First-principles data

Q: What does HSE06 on r2SCAN geometries give for an O atom (bonded to 2 In and 1 Ga; 2.86 Å from the defect) at an O vacancy holding two H (charge 0; as two H on metals; the missing O was bonded to 2 In and 1 Ga; nearest metals In at 2.0 Å, Ga at 2.0 Å, In at 2.9 Å, Ga at 3.6 Å and Ga at 3.9 Å) in amorphous InGaZnO4 (a-InGaZnO4) (remark: such values missed their lab check; a learned potential made the glass; includes a lasting rearrangement of the glass)?
A: The electric quadrupole coupling constant C_Q of the O-17 nucleus is 5.43 MHz.